First-principles data

ZrGe₂O₆, (10-11) slab, film thickness ~12 Å, plane indexed on the ordered lattice
functional: DFT-PBEsol
electron affinity (EA): 3.93 eV

Ba2Cu2HfS5 (C2/m), (010) surface, 3.9 Å film
functional: DFT-HSE06
electron affinity (EA): 2.43 eV